DFT results

glassy InGaZnO4, O atom (bonded to 2 Ga and 1 Zn; 2.67 Å from the defect) at interstitial H (charge -1; as H on metal; nearest metals Ga at 1.8 Å, In at 2.0 Å, Ga at 2.9 Å, In at 2.9 Å and In at 3.0 Å) by r2SCAN (remark: such values missed their lab check; a learned potential made the glass; usually not the lowest form at this charge) -> quadrupole coupling C_Q of ¹⁷O 3.89 MHz, field-gradient asymmetry η 0.58